{"compound": "Na3ScNp2Se6", "space_group": "C2/m, No. 12", "method": "r2SCAN+rVV10", "average Bader volume of Na [Å3]": 9.5, "average Bader volume of Sc [Å3]": 11.2, "average Bader volume of Np [Å3]": 21.8, "average Bader volume of Se [Å3]": 36.7}
{"compound": "MgMn4Sn6", "space_group": "I-42m, No. 121", "method": "r2SCAN", "average Bader volume of Mg [Å3]": 9.4, "average Bader volume of Mn [Å3]": 14.5, "average Bader volume of Sn [Å3]": 27.9}
{"compound": "La2Cu2Ga3", "space_group": "Cmcm, No. 63", "method": "r2SCAN", "average Bader volume of La [Å3]": 22.9, "average Bader volume of Cu [Å3]": 17.5, "average Bader volume of Ga [Å3]": 22.0}
{"compound": "CaLaRh4In2", "space_group": "P-6m2, No. 187", "method": "r2SCAN", "average Bader volume of Ca [Å3]": 13.7, "average Bader volume of La [Å3]": 20.7, "average Bader volume of Rh [Å3]": 21.9, "average Bader volume of In [Å3]": 20.9}